{"formula": "Zn3Te2Se", "sg": "Imm2", "xc": "r2SCAN", "net spin moment [μB/atom]": 0.00}
{"formula": "rock salt PbPo", "xc": "r²SCAN+rVV10", "net spin moment [μB/atom]": 0.00}